r²SCAN+rVV10 run on AlAsSe3 in C2/m finished: band gap pressure coefficient = 60.3 meV/GPa, theoretical band gap volume deformation potential = -1.05 eV, theoretical aV (lowest direct gap) = -1.05 eV, bulk modulus (K) = 17.3 GPa
r2SCAN run on AgIrMg₅ in P4/mmm finished: volume-normalized absorption cross section of a small nanosphere in water (400–700 nm) = 20 μm²/μm³, volume-normalized absorption cross section of a small nanosphere in water (700–1350 nm) = 3.9 μm²/μm³
r2SCAN run on Rh2CuZn8 in Immm finished: mean atoms-in-molecules (AIM) charge on Rh = -0.75 e, mean atoms-in-molecules (AIM) charge on Cu = -0.36 e, mean atoms-in-molecules (AIM) charge on Zn = 0.23 e
r²SCAN+rVV10 run on Ca10Bi3Sb3 in P-62m (remark: metallic, and in good metals electrons carry most of the heat) finished: B/G = 1.41, compressional wave velocity = 4.04 km/s, transverse sound velocity = 2.44 km/s, mean sound velocity vm = 2.70 km/s, Debye temperature = 255 K, minimum lattice contribution to the thermal conductivity = 0.50 W/m·K
r2SCAN run on RhCo₂ScB in P4/mmm finished: DOS at EF = 0.31 per eV per atom
r²SCAN+rVV10 run on Y₂N in P3̄m1 finished: reflection dip wavelength λ_dip = 570 nm, reflectance at the dip minimum = 22 %
r2SCAN run on SnCuPt₆ in P4/mmm finished: ωp = 4.86 eV, Fermi-surface rms average of vF = 3.76 ×10⁵ m/s, ρ0 × λ = 8.54 ×10⁻¹⁶ Ω m², lowest Drude plasma frequency = 4.82 eV, largest principal value of ωp = 4.88 eV, resistivity scaling figure of merit ρλ for the best axis = 8.49 ×10⁻¹⁶ Ω m²
r2SCAN run on Al₅Y in P6₃22 finished: CIELAB lightness L* = 89, a* = 0.00, CIELAB yellow-blue coordinate b* = 0.00, chroma (C*ab) = 1
r²SCAN shifted to the HSE06 gap run on Sr₆GeO₈ in Fm3̄m finished: direct-transition absorption onset at α = 10 × 10⁴ cm⁻¹ = 5.54 eV, 589 nm absorption coefficient due to k-conserving transitions = 0.00 per μm, ideal solar cell efficiency η (thickness L = 0.5 μm, direct absorption) = 1.8 %
r²SCAN+rVV10 run on Sr₆As₂PTe in P2₁/c finished: N(EF) with SOC = 0.15 per eV per atom
r2SCAN run on Zn₆PtNi₅ in Cmmm finished: spectral width of the hyperbolic regime = 0.00 eV, mean imaginary part of the interband dielectric function from 800 to 2500 nm = 21
r2SCAN run on RhRuVGe in I4̄m2 finished: dNN(Ru–Ge) = 2.63 Å, dNN(V–Rh) = 2.63 Å, dNN(V–Ru) = 2.63 Å